DFT results

r2SCAN+rVV10 predicts that orthorhombic MgPb2As2 in Cmc21 has an electron density of states mass of 0.83 m_e, an effective density of conduction states at 300 K of 1.9e+19 per cm³, a distance to the next conduction band of 0.26 eV, a hole mass of 0.35 m_e, a hole density of states mass of 1.2 m_e and an effective density of valence states at 300 K of 3.4e+19 per cm³. r2SCAN+rVV10 predicts that monoclinic NaPb2LaCl8 in P2/m has an electron density of states mass of 2.7 m_e, an effective density of conduction states at 300 K of 1.1e+20 per cm³, a distance to the next conduction band of 0.07 eV, a hole mass of 1.9 m_e, a hole density of states mass of 2.4 m_e and an effective density of valence states at 300 K of 9.3e+19 per cm³. DFT (r2SCAN) predicts that rhombohedral NaIF6 in R-3 has an electron density of states mass of 8.4 m_e, an effective density of conduction states at 300 K of 6.1e+20 per cm³, a distance to the next conduction band of 0.11 eV, a hole mass of 16 m_e, a hole density of states mass of 31 m_e and an effective density of valence states at 300 K of 4.4e+21 per cm³. r2SCAN+rVV10 gives orthorhombic C4H4Br2O2 in Pbca an electron density of states mass of 2.4 m_e, an effective density of conduction states at 300 K of 9.2e+19 per cm³, a distance to the next conduction band of 0.00 eV, a hole mass of 5.6 m_e, a hole density of states mass of 4.3 m_e and an effective density of valence states at 300 K of 2.2e+20 per cm³.